Compound, Symmetry, System, Method, Remark, Result
silicon interstitial in the subsurface region of Ru(10-11), -, "1.5 Si/nm², most stable site at a depth of 2.15–4.3 Å", rev-vdW-DF2, "metastable, as a structure with a displaced host atom lies over 1 eV lower", largest displacement of a host atom 0.99 Å; strain energy of the host lattice 5.90 eV
breaking of the Si-O bond in Si(OH)3-OH with HF2⁻ as the aqueous etching species, -, "1 M etchant, 4 more waters treated explicitly, associative channel, distinct from the lowest-lying path found", ωB97M-V/SMD//B3LYP-D4, this method missed its lab check, Gibbs energy barrier at 25 °C (largest rise from the reactants or any minimum reached first) 57.3 kJ/mol
gaseous TaOCl3, -, name: trichlorooxotantalum, G0W0@ωB97X-D3(BJ)//ωB97X-D3(BJ), not checked against measurements, "binding energy of occupied level 7 (counted from the highest, with levels of like energy grouped) 14.3 eV; binding energy of occupied level 8 (counted from the highest, with levels of like energy grouped) 14.7 eV; binding energy of occupied level 9 (counted from the highest, with levels of like energy grouped) 25.4 eV; binding energy of occupied level 10 (counted from the highest, with levels of like energy grouped) 28.2 eV"
monoclinic hafnium oxide, P21/c, "vanadium atom occupying a Hf lattice site, charge -1, spin 1, about C1 symmetry, nucleus: Hf with 7 O at 2.07 to 2.26 Å, 3.39 Å from the atom with the most spin, mean of 2 alike", PBEsol on HSE06 geometries, -, net spin on the atom (in its Voronoi cell) 0.004 electrons
gaseous BBrI2, -, name: bromodiiodoborane, G0W0@ωB97X-D3(BJ)//ωB97X-D3(BJ), -, "binding energy of occupied level 1 (counted from the highest, with levels of like energy grouped) 9.7 eV; binding energy of occupied level 2 (counted from the highest, with levels of like energy grouped) 10.1 eV; binding energy of occupied level 3 (counted from the highest, with levels of like energy grouped) 10.5 eV; binding energy of occupied level 4 (counted from the highest, with levels of like energy grouped) 10.8 eV; binding energy of occupied level 5 (counted from the highest, with levels of like energy grouped) 12.4 eV; binding energy of occupied level 6 (counted from the highest, with levels of like energy grouped) 13.2 eV"
gaseous MoEtCl3, -, name: trichloro(ethyl)molybdenum, binary-encounter-Bethe (BEB) theory on G0W0 levels//ωB97X-D3(BJ), not checked against measurements, "electron-impact ionization rate coefficient (Maxwellian electrons, kT = 2 eV) 5.2e-16 m³/s; electron-impact ionization rate coefficient (Maxwellian electrons, kT = 3 eV) 4.4e-15 m³/s; electron-impact ionization rate coefficient (Maxwellian electrons, kT = 5 eV) 3e-14 m³/s; electron-impact ionization rate coefficient (Maxwellian electrons, kT = 10 eV) 1.5e-13 m³/s"
WF6 adsorbed on bare Re(0001), -, "coverage 0.95 per nm², reacted: split into WF5 (on Re) and F (on Re), 1 W-F bond opened", r2SCAN+rVV10, this method missed its lab check; other products may be lower, reactive adsorption energy from the gas (negative if exothermic) -1.80 eV
gas-phase dissociation SiF3(OSiMe3) → SiF2(OSiMe3) + F, -, -, CCSD(T)//ωB97X-D3(BJ), not checked against measurements, bond dissociation energy at 0 K 7.13 eV
amorphous In-Ga-Zn-O (In:Ga:Zn = 1:3:2), -, "O atom (bonded to 3 Ga; 3.88 Å from the defect) at interstitial H (charge -1; as H on metal; nearest metals Zn at 1.8 Å, In at 2.0 Å, Zn at 2.6 Å, Ga at 2.8 Å and Ga at 2.9 Å)", LAK on r2SCAN geometries, such values missed their lab check; a learned potential made the glass; usually not the lowest form at this charge, quadrupole coupling C_Q of ¹⁷O 4.67 MHz
4-atom Cu cluster on θ-TaN(0001) terminated by one monolayer of NH in the next N positions, -, unreacted with the surface, r2SCAN+rVV10, "this method missed its lab check; rests on an intact structure that is metastable against reacting with the surface; the program warned about an electronic state; the slab's magnetism may be an artefact; the flat form may be barely stable, or a saddle; an idealized termination", energy of the heaped or upright form less the flat-lying form -1.67 eV
"(2×1)-reconstructed Ge(100) surface with one Ge–OH and one Ge–H per dimer, all Ge–OH on the same side of the row", -, "surface O atom (bonded to Ge, and to Al of the adsorbate; level with the adsorbate-free surface's top heavy atom) beside the adsorbed product of the step O-H* + AlMe2(OiPr) → O-AlMe(OiPr)* + CH4, at a coverage of 0.78/nm²", PBEsol ΔSCF on r2SCAN+rVV10 geometries, "its lab check passed, but had no case like this; the product may have lower forms", "core-level O 1s binding energy (from the vacuum level of the adsorbate-free surface, calibrated to one measured line) 534.53 eV"
polar orthorhombic (Pca21) Hf0.5Zr0.5O2 with Sn on 6.25% of the cation sites, -, "(111) film at +2% biaxial strain, one quasi-random Hf15Zr15Sn2O64 cell", r2SCAN, not checked against measurements, lattice constant a 5.340 Å; lattice constant b 5.084 Å; lattice constant c 5.110 Å
the gas-phase oxidative addition RhH(PF3)3 + CH4 → RhH2(CH3)(PF3)3, -, -, r2SCAN-D4//ωB97X-D3(BJ), the same calculation in ωB97M-V missed its lab check on activation energies, "activation enthalpy at 298 K (from separated reactants, singlet path) 70.8 kJ/mol"
amorphous Ga-Zn mixed oxide with a molar Ga-to-Zn ratio of 2:1, -, "Zn atom (bonded to 4 O; 3.47 Å from the defect) at an O vacancy holding one H (charge -1; as H on metal; the missing O was bonded to 3 Ga; nearest metals Ga at 1.2 Å, Ga at 1.8 Å, Ga at 2.8 Å, Ga at 2.9 Å and Zn at 3.5 Å)", r2SCAN, such values missed their lab check; a learned potential made the glass; metals trap two of the electrons, quadrupole coupling C_Q of ⁶⁷Zn 24.9 MHz; field-gradient asymmetry η 0.83
HCO adsorbed on Mo(110) precovered with 1.1 PhMe per nm², -, lateral cell area: 1.75 nm², RPBE//rev-vdW-DF2, the same calculation in rev-vdW-DF2 missed its lab check on clean surfaces, "formation energy (against CH4(g), H2O(g) and H2(g)) 0.96 eV"
tetragonal zirconium silicate, I41/amd, "missing Zr atom (V_Zr), overall spin moment 1 μB when the defect charge is -3, 0 μB when it is -4", HSE06 + one-dimensional multiphonon theory, "one charge is never the lowest (negative U); the carrier changes its orbital on the way; from an extrapolated curve; near or past the s-wave limit, so it only shows fast capture; such values missed their lab check badly, and real capture can be far faster", direct multiphonon capture cross-section at 300 K (hole capture at charge -4) 6e-13 cm²; direct multiphonon capture cross-section at 150 K (hole capture at charge -4) 1e-12 cm²; direct multiphonon capture cross-section at 450 K (hole capture at charge -4) 4.6e-13 cm²; direct multiphonon capture coefficient at 300 K (hole capture at charge -4) 3.6e-06 cm³/s; activation energy of the capture cross-section near 300 K (hole capture at charge -4) -0.02 eV
α-alumina, -, "Cl-Mg pair (Cl_O–Mg_Al), charge +1, spin 1/2, about C1 symmetry, nucleus: Cl with 3 Al at 2.13 to 2.26 Å and 1 Mg at 2.32 Å, part of the defect, 2.75 Å from the atom with the most spin", r2SCAN on HSE06 geometries, this charge is never the stable one; the isotropic part lacks core polarization; in a test radical the isotropic part was over 25% off the all-electron value, isotropic ³⁵Cl hyperfine coupling a -0.36 MHz; axial ³⁵Cl hyperfine coupling b (A∥ = a + 2b) 1.81 MHz
monoclinic Al7BN8, Cm, "Nb atom occupying an Al lattice site (Nb_Al), ordered alloy, Wyckoff position 4b, coordinated by 4 N at an average distance of 1.90 Å", HSE06, -, "distance from the Nb atom to its nearest neighbour, N (charge +2) 1.84 Å; displacement of the Nb atom from the lattice site (charge +2) 0.12 Å; distance from the Nb atom to its nearest neighbour, N (charge +1) 1.98 Å; displacement of the Nb atom from the lattice site (charge +1) 0.13 Å; distance from the Nb atom to its nearest neighbour, N (charge 0) 1.98 Å; displacement of the Nb atom from the lattice site (charge 0) 0.23 Å"
MgZnO2, Pmc21, "Ce on Zn's site, an ordered alloy", DD-RSH-CAM, not checked against measurements, emission width at 300 K (hole capture at charge +1) 0.78 eV
Pt(CH3)(OH)(CO)2···H2O precursor complex on the gas-phase protolysis pathway to Pt(OH)2(CO)2 + CH4, -, spin-zero state, ωB97M-V//ωB97X-D3(BJ), not checked against measurements, enthalpy at 298 K relative to the separated reactants -33.8 kJ/mol
cubic tantalum carbide, Fm-3m, "He interstitial (He_i), p(He) = 1 bar, compound formation neglected", r2SCAN+rVV10 on rescaled r2SCAN geometries, not checked against measurements, log10 of the solubility in He atoms per host atom (100 °C) -87.5; log10 of the solubility in He atoms per host atom (400 °C) -51.4; log10 of the solubility in He atoms per host atom (800 °C) -34.7
"SrZrO3 (perovskite, 8 f.u.) with 1 Y-for-Zr and 1 Ta-for-Zr substitutions", -, "most stable ordering found, relaxed to zero stress, space group P-1, pc axes ordered a ≤ b ≤ c, single domain at 0 K, clamped lattice", r2SCAN+rVV10 with PBEsol's Born charges and ε∞, this method missed its lab check, lowest principal static permittivity 31.7; middle principal static permittivity 41.4; highest principal static permittivity 45.2
the aqueous cleavage of the Ti-N bond of TiF3-NHTi(OH)3 (a cluster model of the oxidised surface of a nitride of Ti) by HF2⁻, -, "3 further explicit waters, etchant at 1 mol/L, a path on which the metal first binds the new group", r2SCAN-D4/SMD//B3LYP-D4, "this method missed its lab check; the change with temperature is unreliable; the metal has fewer neighbors than in many solids, so may react far more easily than its film; the metal may hold too few waters; ωB97M-V's barriers on metals are below measured ones; forms with a further bridge, which can be much lower, were left out", "log10 of the Eyring rate per bond in s⁻¹ (80 °C, 1 mol/L of etchant) 7.0"
gallium nitride, -, "Al-Cd pair (Al_Ga–Cd_Ga), charge 0, spin 1/2, about Cs symmetry, nucleus: Ga with 4 N at 1.94 to 1.95 Å, 1.95 Å from the atom with the most spin", PBEsol on HSE06 geometries, the isotropic part lacks core polarization, isotropic ⁶⁹Ga hyperfine coupling a -44.1 MHz; axial ⁶⁹Ga hyperfine coupling b (A∥ = a + 2b) 1.72 MHz